Simulation summary

| compound | symmetry | case | method | remark | result |
|---|---|---|---|---|---|
| 4H-silicon carbide | P63mc | Cl_C center, 4H, q = +2, Cs symmetry | r²SCAN | - | mean distance from Cl to 3 Si neighbours (for the defect's Cl) 2.263 Å; net spin moment 1 μB |
| amorphous indium gallium zinc oxide with an atomic ratio of In:Ga:Zn = 3:1:2 | - | Zn atom (bonded to 4 O; 2.97 Å from the defect) at an O vacancy (charge 0; the missing O was bonded to 3 In and 1 Ga; nearest metals In at 1.5 Å, Ga at 1.8 Å, In at 2.3 Å, In at 2.4 Å and Zn at 3.0 Å) | LAK on r2SCAN geometries | such values missed their lab check; a learned potential made the glass; it may ionize in a larger cell | quadrupole coupling C_Q of ⁶⁷Zn 27.1 MHz |
| ZrO2:Al (12.5 cat%) in the monoclinic P21/c phase with compensating V_O on 3.12% of sites | - | coherent with the (111) plane of the polar phase at +2% biaxial strain, in its own most stable orientation, one SQS supercell (Zr28Al4O62) | r2SCAN+rVV10 | - | mean Bader charge of Al 2.59 e; mean Bader charge of Zr 2.67 e; mean Bader charge of O -1.37 e |
| the gas-phase abstraction Sn(N(CH3)2)4 + CH3 → Sn(CH3NCH2)(N(CH3)2)3 + CH4 | - | - | PBE0-D3(BJ)//ωB97X-D3(BJ) | - | reaction enthalpy at 298 K -64.5 kJ/mol |